DFT results

LAK ΔSCF on r2SCAN geometries gives a Ga atom (with a share of the trapped electrons; neighbours O at 1.90, 1.93 and 1.94 Å; nearest metal Zn at 2.49 Å; 3.8 Å from the defect) at an O vacancy (charge 0; the missing O was bonded to 2 Ga and 1 Zn; nearest metals Ga at 2.3 Å, Zn at 2.7 Å, Ga at 3.1 Å, Ga at 3.2 Å and Zn at 3.5 Å) in InGaZnO4 in the amorphous phase (remark: not checked against measurements; a learned potential made the glass; includes a lasting rearrangement of the glass) a Ga 2p BE shift vs. mean Ga BE of the defect-free film of -0.75 eV.
r2SCAN+rVV10 predicts that the reaction HfCp(NMe2)3 → Hf(C5H5)(NMe2)2* + NMe2* (HfCp(NMe2)3 = (cyclopentadienyl)tris(dimethylamido)hafnium) at a full inhibitor layer of trimethylamine (bound by NMe3 → C3H8N* + ½ H2; 3.4 per nm²) on clean W(110) surface (1.48 nm² of surface per supercell) (remark: not checked against measurements; from a constrained structure, not a true saddle) has an ETS − E(separated reactants) of 3.22 eV, an Ea from the adsorbed state of 4.00 eV and a TS energy on the inhibited surface relative to that on the uninhibited surface, each at its best site of 6.19 eV.
RPBE predicts that a Cl interstitial defect in cubic RuAl in Pm-3m, cubic (remark: not checked against measurements; may not be converged with the cell's size) has a defect formation energy relative to the lowest-energy Cl site at the Ru-rich limit where a native defect becomes spontaneous of 1.89 eV, a defect formation energy relative to the lowest-energy Cl site at the Al-rich limit where a native defect becomes spontaneous of 2.48 eV and a formation energy above that of the most favorable Cl site, for chemical potentials at the middle of their allowed range of 1.96 eV.
r2SCAN ΔSCF on r2SCAN+rVV10 geometries gives a surface Hf atom (bonded to 5 O, and to Cl of the adsorbate; 0.9 Å below the adsorbate-free surface's top heavy atom; one of 2 alike) beside the adsorbed product of the step HfCl3* → HfCl2* + Cl* (earlier: HfCl4 dissociates at its bond to Cl) on clean (-111) face of HfO2 in the monoclinic phase (coverage = 0.76/nm2) (remark: its lab check passed, but had no case like this; its calibration, in a metal, may not carry over; the product may have lower forms; less sure for a transition metal in a compound) a binding energy Eb of the hafnium 4f7/2 level with respect to the vacuum level of the surface without adsorbates (calibrated to one measured line) of 21.68 eV.
scalar-relativistic LDA gives an isolated P⁰–Xe⁰ atom pair (lowest state found, referenced to the free atoms) (remark: not checked against measurements) a V(r = 2 Å) of 2.971 eV, a V(r = 2.2 Å) of 1.372 eV, a V(r = 2.4 Å) of 0.821 eV, a V(r = 2.6 Å) of 0.716 eV, a V(r = 2.8 Å) of 0.288 eV and a V(r = 3 Å) of 0.070 eV.
ωB97X-D3(BJ) gives gaseous W(CO)5(NH3)⁻ (doublet, anion of: amminepentacarbonyltungsten) a maximum Hirshfeld spin on an individual carbonyl ligand of 0.19 and a Hirshfeld spin population of the ammine ligand of 0.21.
scalar-relativistic PBE0 gives an isolated pair of neutral Ar and Tc atoms (lowest electronic state found, relative to the separate atoms) (remark: not checked against measurements) a V(r = 2 Å) of 2.594 eV, a V(r = 2.2 Å) of 1.281 eV, a V(r = 2.4 Å) of 0.650 eV, a V(r = 2.6 Å) of 0.344 eV, a V(r = 2.8 Å) of 0.189 eV and a V(r = 3 Å) of 0.105 eV.
HSE06 on r2SCAN+rVV10 geometries gives a 4-layer stack of InSe in AbbA BccB CaaC BccB stacking (anion positions in capital letters, lowest atomic plane first) (remark: not checked against measurements) a calculated band gap Eg of 1.50 eV.
r2SCAN+rVV10 gives a rearranged OH-bearing amorphous Al2O3 surface at an adsorbed HCl coverage of 5.4 nm⁻² (periodic surface cell, 1.11 nm² in area) (remark: a rebuilt layer, which a real surface needn't reach; one patch of a glass that a learned potential made) an initial mean Bader charge on lifted surface Al with 3 bonds to added Cl of 2.57 e, a mean Bader charge of lifted surface Al bonded to 3 Cl from the added atoms, after modification of 2.50 e, a mean interatomic distance r(Al–O) in the unmodified structure for back bonds that remain intact when surface Al binds 3 added Cl and is lifted of 1.832 Å and an average post-modification Al–O bond distance over the unbroken backbonds of lifted surface Al coordinated to 3 added Cl of 1.789 Å.
r2SCAN with HSE06 band edges predicts that Bi on Zr's site in ZrO2 in P42/nmc (with the pure elements as reservoirs) (remark: not checked against measurements) has a formation energy for EF in the middle of the band gap of 8.07 eV and a thermodynamically stable charge state at EF = E_VBM + Eg/2 of -1 e.
PBE0-D3(BJ) gives gaseous Ge(NMe2)4 a R(Ge-N), central atom-ligand of 1.830 Å, an IAO net atomic charge on the central germanium atom of 1.30 e and a central-atom Ge charge from Bader charge analysis of 2.19 e.
r2SCAN-D4//PBE0-D3(BJ) gives the gas-phase reaction TaMe5 + H2S → TaMe4(SH) + CH4 (remark: not checked against measurements; the barrier from the reactants' complex may be much higher) a one-step barrier height in enthalpy at 298 K with respect to the free reactants of 15.2 kJ mol⁻¹.
rev-vdW-DF2 predicts that substitutional Ti on the Hf site in freestanding 1T-HfS2 monolayer (remark: a lower bound, as the guest's own compounds aren't counted; not checked against measurements) has a formation enthalpy of the neutral defect, ΔHf(q = 0), Hf-rich, Ti chemical potential set by hcp Ti of 0.92 eV and a formation enthalpy of the neutral defect, ΔHf(q = 0), S-rich, Ti chemical potential set by hcp Ti of -3.79 eV.
ωB97X-D3(BJ) gives a reaction intermediate of HfI4 + AlH(CH3)2 → HfHI3 + Al(CH3)2I (ligand exchange, gas phase) (singlet, both breaking and forming bonds present) a Hf–I separation for the bond that undergoes scission in the reaction of 2.78 Å, a Mayer bond order of the reaction's scissile Hf–I bond of 0.83, an Al–H separation for the bond that undergoes scission in the reaction of 1.67 Å, a Mayer bond order of the reaction's scissile Al–H bond of 0.45, a Hf–H separation for the bond created by the reaction of 1.98 Å and a Hf-H MBO (bond formed on reaction) of 0.45.
binary-encounter-Bethe (BEB) theory on Hartree-Fock orbitals with an ωB97M-V threshold gives gaseous Rh(EtCp)(CO)2 (name: dicarbonyl(ethylcyclopentadienyl)rhodium) (remark: not checked against measurements; Hartree-Fock's electronic state may differ from DFT's) a total electron-impact ionization cross section at 8 eV of 0.124 Å², a total electron-impact ionization cross section at 10 eV of 0.649 Å², a total electron-impact ionization cross section at 12 eV of 1.52 Å², a total electron-impact ionization cross section at 15 eV of 3.45 Å², a total electron-impact ionization cross section at 20 eV of 8.04 Å² and a total electron-impact ionization cross section at 30 eV of 16.0 Å².
PBE0-D3(BJ)//ωB97X-D3(BJ) predicts that the gas-phase dissociative electron attachment e⁻ + MoCl4Br → MoCl4⁻ + Br (remark: not checked against measurements) has a thermochemical threshold Eth(0 K) of -1.41 eV.